Computed values

DFT-r2SCAN predicts that ZrSbO4 in P-1, #2 has a B0 of 116 GPa. DFT-r2SCAN predicts that parawollastonite (calcium metasilicate) in P21/c, #14 has a B0 of 103 GPa. In the lab, CaSiO3 (perovskite, Pm-3m) shows a bulk modulus of 232 GPa (X-ray diffraction compression). DFT-r2SCAN predicts that Ba3CoO5 in P4/ncc, #130 has a B0 of 67 GPa. r2SCAN+rVV10 predicts that Tl2MnSnSe4 in I-42m, #121 has a B0 of 32 GPa. DFT-r2SCAN predicts that SrMg2Au in Cmcm, #63 has a B0 of 38 GPa. DFT-r2SCAN predicts that Ti3InC4 in Pm-3m, #221 has a B0 of 227 GPa. DFT-r2SCAN predicts that MnGe2Te4 in R-3m, #166 has a B0 of 27 GPa. DFT-r2SCAN predicts that BaAgIn6 in P4/mmm, #123 has a B0 of 45 GPa.